Simulation summary

[BLYP] Ga4SeS3 in C2/m, no. 12, C2/m order with 50% unlike pairs (remark: doubtful: it includes the strain energy of another functional's geometry): energy difference ΔE with respect to the Cm ordered configuration = -2.612 meV atom⁻¹
[rSCAN] BaAg2SiS3Se in P2_1, no. 4 (remark: doubtful: it includes the strain energy of another functional's geometry): energy difference ΔE with respect to the Cm ordered configuration = 0.036 meV atom⁻¹